Simulation summary

Si<sub>2</sub>CN<sub>4</sub> in Aea2, Sr<sub>C</sub> by r2SCAN (remark: this charge state isn't settled) -> distance from the Sr atom to its nearest neighbour, N (charge +1) 2.40 Å, displacement of the Sr atom from the lattice site (charge +1) 2.52 Å, distance from the Sr atom to its nearest neighbour, N (charge 0) 2.36 Å, displacement of the Sr atom from the lattice site (charge 0) 2.39 Å, distance from the Sr atom to its nearest neighbour, N (charge -1) 2.35 Å, displacement of the Sr atom from the lattice site (charge -1) 1.96 Å